Calculated properties

HSE12 gives TiNiIn5 in P4/mmm a mean atomic volume of 20.1 Å3/atom.
DFT-HSE06 predicts that InGaAl4P2As4 in Cm has a theoretical lowest direct band-gap energy E$_{dir}$ of 2.454 eV.
DFT-PBEsol gives NiAg$_{2}$Zn$_{3}$ in P4/mmm (remark: doubtful) a direction-averaged Drude plasma frequency of 7.656 eV and a ħω_p,ab of 7.748 eV.
AK13 predicts that Rb$_{2}$LiTlI$_{4}$ in P2/m has an electron effective mass of 1.16 m_0.
DFT-PBEsol predicts that Ga4AlP3As2 in R3m (+1.5% biaxial strain in the (10-10) plane) has a frequency of the lowest Γ-point optical mode (negative values denote imaginary frequencies) of 46.12 cm^-1.
r²SCAN0 predicts that Pb$_{3}$Se$_{2}$Te in Imm2 (in the unit cell of Hg$_{3}$Se$_{2}$Te) has a theoretical lowest direct band-gap energy E$_{dir}$ of 1.958 eV.
MACE-MPA-0 (machine-learned potential) gives Cr2GaC in R3m a C44 of 55.83 GPa, a ν (Hill average) of 0.306, a longitudinal acoustic velocity (polycrystalline average) of 6.379 km s⁻¹, a transverse sound velocity v$_{t}$ of the polycrystalline aggregate of 3.372 km s⁻¹ and a Debye temperature from elastic wave velocities of 501.5 K.
PET-OMat-S+D3(BJ) (machine-learned potential) gives Al3InSe8 in Cm a formation enthalpy of -0.55 eV/atom.
DFT-r2SCAN gives ordered KSe$_{0.5}$S$_{0.5}$ in P6$_{3}$mc (+4.5% isotropic strain within the (0001) plane) a mean atomic volume of 33.8 Å3/atom.
TASK predicts that MgAg$_{2}$Al$_{2}$ in C2/m has a theoretical energy band gap of 0.00 eV.
r²SCAN+D3(BJ) predicts that ordered GeS$_{1.5}$Te$_{0.5}$ in Pm has a mean first-shell distance at the Ge site of 2.453 Å.
r²SCAN+D3(BJ) predicts that Ba$_{2}$LaTaS$_{6}$ in R-3 has a frequency of the lowest Γ-point optical mode (negative values denote imaginary frequencies) of 39.90 cm^-1, a mean clamped-ion dielectric constant of 7.274 and a long-wavelength refractive index n$_{∞}$ averaged over polarisation directions of 2.697.